{"compound": "TaPtAl", "space_group": "F-43m", "system": "-3.6% uniaxial strain along [110]", "method": "mBEEF", "remark": "doubtful: the gap is so narrow that the bands may be crossed or inverted", "calculated smallest direct gap [eV]": 0.045}